Simulation summary

At the RPBE level, diffusion of the pair of substitutional B and a vacancy on Si sites along the (131) twin boundary in C54 TiSi2 (a shortest, c longest) (remark: not checked against measurements) shows a migration barrier along [10-1] of 1.48 eV, an activation energy for in-plane migration normal to [10-1] of 1.55 eV, a lowest-direction migration energy relative to bulk of 0.61 eV and a migration barrier in the easiest direction minus the bulk's, plus the segregation energy of -0.95 eV.
At the binary-encounter-Bethe (BEB) theory on G0W0 levels//ωB97X-D3(BJ) level, gaseous Si(NiPr2) (name: (diisopropylamido)silicon) (remark: this method missed its lab check) shows a total electron-impact ionization cross section at the peak of 23.9 Å².
At the HSE06 on r²SCAN geometries level, a Zn atom (bonded to 4 O; 3.92 Å from the defect) at interstitial H (charge +1; as a hydroxyl; nearest metals Zn at 2.4 Å, Zn at 2.5 Å, Zn at 2.5 Å, In at 2.8 Å and Zn at 2.9 Å) in amorphous In-Zn mixed oxide with a molar In-to-Zn ratio of 2:1 (remark: such values missed their lab check; a learned potential made the glass) shows a C_Q (e²qQ/h) of ⁶⁷Zn of 13.7 MHz.
At the RPBE on r²SCAN geometries level, Ca migration by the vacancy mechanism in TaN in P-62m (on Ta's site, paired with a vacancy of Ta) (remark: not checked against measurements; may not be converged with the cell's size) shows an impurity–vacancy binding energy (positive if attractive) of -0.42 eV.
At the HSE06-D3//r²SCAN+rVV10 level, ZrCp(NMe2)3 adsorbed on bare monoclinic HfO2(001) (intact molecule, surface coverage 0.95 nm^-2) (remark: not checked against measurements; partly dissociated, with a bond stretched by over 18%; the surface is metastable, as it has a lower form; a bond of the surface opens) shows a binding energy to the surface (negative if bound) of -4.45 eV.
At the PBE0-D4//rev-vdW-DF2 level, solid C15H30N3S6Sb (SMILES CCN(CC)C(=S)[S][Sb]([S]C(=S)N(CC)CC)[S]C(=S)N(CC)CC) (molecular crystal, sp. gr. P21/c, Z_prim = 4, one ordered configuration of the disordered crystal) (remark: the same calculation in rev-vdW-DF2 missed its lab check on differences between like compounds; melting and decomposition are ignored; a very soft mode may overstate the entropy and pressure) shows a common logarithm of the equilibrium vapor pressure in Pa at 25 °C of -11.0, a common logarithm of the equilibrium vapor pressure in Pa at 275 °C of 3.1, a common logarithm of the equilibrium vapor pressure in Pa at 325 °C of 4.5, a common logarithm of the equilibrium vapor pressure in Pa at 375 °C of 5.7 and a sublimation temperature at 1 Torr vapor pressure of 517 K.
At the r²SCAN+rVV10 level, Sb2Te3 in R-3m (tetradymite structure, in tension along [10-10], other stresses relaxed) (remark: past the first instability in r2SCAN+rVV10) shows an E_strain at tensile strain ε = 20% of 141.3 meV/atom, an E_strain at tensile strain ε = 22.5% of 167.9 meV/atom, an E_strain at tensile strain ε = 23.5% of 179.2 meV/atom, an E_strain at tensile strain ε = 25% of 194.8 meV/atom and an E_strain at tensile strain ε = 27.5% of 220.5 meV/atom.
According to binary-encounter-Bethe (BEB) theory on G0W0 levels//ωB97X-D3(BJ), gaseous AsCl2(hmds) (name: (bis(trimethylsilyl)amino)dichloroarsine) (remark: not checked against measurements) has a rate coefficient for ionization by electron impact (Maxwell–Boltzmann distribution, k_BT_e = 2 eV) of 8.5e-16 m³/s, a rate coefficient for ionization by electron impact (Maxwell–Boltzmann distribution, k_BT_e = 3 eV) of 7.6e-15 m³/s, a rate coefficient for ionization by electron impact (Maxwell–Boltzmann distribution, k_BT_e = 5 eV) of 5.2e-14 m³/s and a rate coefficient for ionization by electron impact (Maxwell–Boltzmann distribution, k_BT_e = 10 eV) of 2.8e-13 m³/s.
At the r²SCAN+rVV10 level, polar o-ZrO2 with 6.25% of the cations replaced by Ga and 1.56% of the O sites left vacant as compensation ((001) layer under equibiaxial strain of +3%, one Zr30Ga2O63 special quasi-random cell, domain-wall-free switching through Pbcm with oxygen displaced across the cation layers) (remark: not checked against measurements; the polar phase is strongly distorted) shows a ferroelectric switching barrier of 164.0 meV per formula unit, a ΔE(reversed − initial), same dopant site occupancy of 7.5 meV per formula unit and a P_s = ΔP/2 along the c axis of 77.1 μC/cm².
According to DFT (r2SCAN), a Zn atom (bonded to 4 O; 3.40 Å from the defect) at interstitial H (charge +1; as a hydroxyl; nearest metals Zn at 2.5 Å, In at 2.6 Å, Zn at 2.6 Å, Zn at 2.6 Å and In at 3.0 Å) in amorphous In-Zn mixed oxide with a molar In-to-Zn ratio of 1:2 (remark: such values missed their lab check; a learned potential made the glass; includes a lasting rearrangement of the glass) has a C_Q (e²qQ/h) of ⁶⁷Zn of 19.4 MHz and an electric field gradient asymmetry parameter of 0.16.
According to HSE06-D3(BJ)//r²SCAN+rVV10, the reaction H* + H* → H2(g) (recombinative desorption) at two bonded surface atoms (Al-H and Sb-H) on otherwise clean (110)-oriented AlSb surface (1.61 nm² supercell) (remark: r2SCAN+rVV10 missed its lab check on barriers) has a forward reaction barrier, E_a,fwd of 1.07 eV and a reverse activation energy from the adsorbed products of 1.05 eV.
At the G0W0@ωB97X-D3(BJ)//ωB97X-D3(BJ) level, gaseous Ir(NH3) (name: ammineiridium) (remark: not checked against measurements) shows a binding energy of occupied level 1 counted down from the HOMO, degenerate levels counted once of 6.3 eV, a binding energy of occupied level 2 counted down from the HOMO, degenerate levels counted once of 6.8 eV, a binding energy of occupied level 3 counted down from the HOMO, degenerate levels counted once of 7.0 eV, a binding energy of occupied level 4 counted down from the HOMO, degenerate levels counted once of 7.2 eV, a binding energy of occupied level 5 counted down from the HOMO, degenerate levels counted once of 7.2 eV and a binding energy of occupied level 6 counted down from the HOMO, degenerate levels counted once of 7.5 eV.